## Si(100)-(2×1), with one OH and one H on each dimer, and every OH on the same side of the row, recoil ejection of Si(OH) from the surface, Si(OH) recoiling as a unit along the outward normal, bound to the surface by 3 Si–Si bonds, its Si initially 2.04 Å below the uppermost atom, 1.18 nm² supercell at 0 K
HSE06 on r2SCAN geometries results
remark: the same calculation in r2SCAN missed its lab check on differences between elements' cohesive energies
energy to remove a neutral Si(OH) fragment to infinity without any relaxation: 6.40 eV

## reaction Mo((CH3)3CN)2(N(CH3)2)2* → Mo((CH3)3CN)2(N(CH3)2)* + N(CH3)2* on Si-terminated tetragonal MoSi2(112)
RPBE//rev-vdW-DF2 results
remark: this method puts whole depositions too far uphill
surface reaction energy ΔE, each adsorbate in its own cell: -1.81 eV

## gaseous CoCl(CO)3, name: tricarbonylchlorocobalt
PBE0-D3(BJ)//ωB97X-D3(BJ) results
remark: not checked against measurements; the double hybrid and the other functionals disagree; a ground state's spin is unsure
EA_v: 1.30 eV

## amorphous In-Ga-Zn oxide (In:Ga:Zn = 1:3:6), Zn atom (bonded to 4 O; 3.51 Å from the defect) at an O vacancy (charge +2; the missing O was bonded to 2 Ga and 1 Zn; nearest metals Ga at 1.8 Å, Zn at 2.0 Å, Ga at 2.7 Å, Zn at 3.0 Å and Zn at 3.5 Å)
LAK on r2SCAN geometries results
remark: such values missed their lab check; a learned potential made the glass; includes a lasting rearrangement of the glass
C_Q (e²qQ/h) of ⁶⁷Zn: 28.8 MHz

## lone zinc atom on a free-standing one-layer 1H-WS2 membrane with one missing S atom in the top face
r2SCAN+rVV10 results
remark: not checked against measurements
activation energy for passing through the sheet from above, starting from the landing site: 5.60 eV
penetration barrier from below, relative to the landing site: 5.16 eV

## the aqueous cleavage of the In-P bond of In(OH)2(H2O)-PH2 (a cluster model of InP) by H2SO4, 3 further explicit waters, etchant at 1 mol/L, its parts already together, a path on which the metal first binds the new group
PBE0-D3(BJ)/SMD//B3LYP-D4 results
remark: this method missed its lab check; the metal has fewer neighbors than in many solids, so may react far more easily than its film; the metal may hold too few waters; ωB97M-V's barriers on metals are below measured ones
free energy of activation ΔG_act (25 °C, max. rise from reactants or any prior minimum): 78.5 kJ/mol
common logarithm of the transition-state theory (TST) rate per bond per second with 1 molar pre-associated etchant at 25 °C: -1.0

## HCl adsorbate on the clean (0001) surface of cobalt, coverage 1.19 × 10¹⁴ cm⁻², molecular state
RPBE results
remark: the same calculation in r2SCAN+rVV10 missed its lab check; at best metastable, as a reacted form is lower in r2SCAN+rVV10
adsorption energy E_ads (negative = exothermic): -0.03 eV

## amorphous In-Zn-O with In:Zn = 1:3, Zn atom (bonded to 4 O; 3.16 Å from the defect) at an O vacancy (charge +2; the missing O was bonded to 2 In and 2 Zn; nearest metals In at 2.1 Å, Zn at 2.6 Å, Zn at 2.6 Å, In at 2.7 Å and Zn at 3.2 Å)
HSE06 on r2SCAN geometries results
remark: such values missed their lab check; a learned potential made the glass; includes a lasting rearrangement of the glass; the sign means little, as η is near 1
C_Q (e²qQ/h) of ⁶⁷Zn: 15.9 MHz

## dissociation of adsorbed CN into C* and N* on Mo(110)
harmonic transition-state theory on optB88-vdW//rev-vdW-DF2 results
remark: the same calculation in rev-vdW-DF2 missed its lab check on barriers
log10 of the forward rate coefficient in s⁻¹ at 200 °C: -1.6
log10 of the forward rate coefficient in s⁻¹ at 300 °C: 1.0
log10 of the forward rate coefficient in s⁻¹ at 400 °C: 2.8
log10 of the reverse rate coefficient in s⁻¹ per surface site at 300 °C, for unit coverages of the reacting species: -4.0

## an isolated pair of neutral Si and Zn atoms, lowest electronic state found, spin-unrestricted
scalar-relativistic r2SCAN results
spin-squared expectation value ⟨S²⟩ at 1.8 Å: 2.01
spin-squared expectation value ⟨S²⟩ at 2 Å: 2.01
spin-squared expectation value ⟨S²⟩ at 2.2 Å: 2.02

## amorphous Ga-Zn-O with Ga:Zn = 1:1, Zn atom (neighbours O at 1.93, 1.97 and 1.99 Å; H at 1.80 Å; nearest metal Zn at 2.98 Å; 1.8 Å from the defect) at an O vacancy holding two H (charge +1; as two H on metals; the missing O was bonded to 2 Ga and 1 Zn; nearest metals Ga at 2.0 Å, Zn at 2.0 Å, Ga at 2.4 Å, Zn at 3.1 Å and Ga at 3.2 Å)
HSE06 on r2SCAN geometries results
remark: a learned potential made the glass; the structure isn't a minimum in HSE06; the isotropic part lacks core polarization; this form is never the stable one in HSE06
⁶⁷Zn Fermi contact coupling constant: 121 MHz
smallest-magnitude principal value of the ⁶⁷Zn hyperfine tensor: 112 MHz
intermediate-magnitude ⁶⁷Zn A-tensor principal component: 115 MHz
zinc-67 principal hyperfine parameter A of largest magnitude: 137 MHz

## isolated Ga⁰–Sn⁰ atom pair, sign convention: + for a positive Sn end, state: lowest found
scalar-relativistic r2SCAN results
dipole moment at R = 2.2 Å: -0.05 D
dipole moment at R = 2.4 Å: -0.32 D

## Cu adatom on free-standing graphene with a 21.8° tilt grain boundary of pentagon-heptagon pairs
HSE06+rVV10 on r2SCAN+rVV10 geometries results
remark: not checked against measurements
ΔE‡ for passage through the sheet, relative to the landing site: 5.72 eV

## gold atom replacing sulfur in a free-standing 2H-WS2 monolayer
r2SCAN+rVV10 with spin–orbit coupling results
remark: such values missed their lab check
(+/0) thermodynamic transition level above the valence band edge: 0.58 eV
donor ionization energy (+/0): 1.13 eV
position of the +1/0 defect transition level relative to E_vac: -5.14 eV
acceptor ionization energy (0/-): 1.63 eV
(0/-) thermodynamic transition level below the conduction band edge: 0.08 eV
position of the 0/-1 defect transition level relative to E_vac: -4.09 eV

## hydroxyl-covered monoclinic HfO2(-111) with OH densities of 2.3 nm⁻² (terminal) and 2.3 nm⁻² (bridging), C atom (bonded to 3 H and Si; one of 3 alike) of intact adsorbed SiMe3(NMe2), coverage = 0.76/nm2
PBEsol ΔSCF on r2SCAN+rVV10 geometries results
remark: not checked against measurements
C 1s CLS (reference: C bonded to 3 H and 1 Si in gaseous TMSDMA): -0.20 eV

## amorphous SiO2 with 4.1×10¹⁴ OH/cm², inhibitor layer of 1-hexene (bound by BuCHCH2 + H* → C6H13*), A = 1.45 nm² per cell
rev-vdW-DF2//r2SCAN+rVV10 results
remark: r2SCAN+rVV10 missed its lab check on layers' densities and losses; one patch of a glass that a learned potential made; the slab has a lower form; this layer may not form
coverage-dependent reaction energy per added molecule (0 to 0.7 molecules per nm²): -1.20 eV
coverage-dependent reaction energy per added molecule (0.7 to 1.4 molecules per nm²): -1.01 eV
coverage-dependent reaction energy per added molecule (1.4 to 2.1 molecules per nm²): -1.03 eV
coverage-dependent reaction energy per added molecule (2.1 to 2.8 molecules per nm²): -0.90 eV
coverage-dependent reaction energy per added molecule (2.8 to 3.4 molecules per nm²): -0.71 eV
coverage-dependent reaction energy per added molecule (3.4 to 4.1 molecules per nm²): 0.00 eV